DFT results

[transition-state theory on r²SCAN+rVV10] amorphous InGaZnO4 with 6.9 OH/nm², reaction HfCl4 → HfCl3* + Cl* at a full inhibitor layer of (dimethylamino)trimethylsilane (bound by SiMe3(NMe2) + H* → SiC3H9* + C2H7N; 3.4 per nm²), 1.16 nm² cell, gas at 10 Pa (remark: not checked against measurements; from a constrained structure, not a true saddle; one patch of a glass that a learned potential made; the slab has a lower form; with estimated vibrations): log10 A (s⁻¹), reaction from the adsorbed state, 250 °C = 10.6, log10 of the forward rate constant from the adsorbed state (s⁻¹) at 250 °C = -2.5